compound & space group & functional & atomic volume [Å3/atom] \\
\hline
Rb$_2$O$_8$IBr & I-4m2, No. 119 & DFT (PBEsol) & 19.3 \\